First-principles data

When Mo5Si3 (I4/mcm) (0.2 at.% excess Mo) is calculated with RPBE + dilute-defect thermodynamics (remark: the same calculation in r2SCAN missed its lab check on diffusion in compounds), the c-axis effective activation energy for diffusion mediated by Mo vacancies at 300 °C, E$_{f}$ + E$_{m}$ is 3.33 eV, the c-axis effective activation energy for diffusion mediated by Si vacancies at 300 °C, E$_{f}$ + E$_{m}$ is 1.54 eV, the apparent c-axis diffusion activation energy at 300 °C, Mo antisite–vacancy complex mechanism, formation plus migration is 4.10 eV, the apparent c-axis diffusion activation energy at 300 °C, Si antisite–vacancy complex mechanism, formation plus migration is 6.48 eV, the c-axis effective activation energy for diffusion mediated by Mo interstitials at 300 °C, E$_{f}$ + E$_{m}$ is 6.16 eV and the c-axis effective activation energy for diffusion mediated by Si interstitials at 300 °C, E$_{f}$ + E$_{m}$ is 5.49 eV.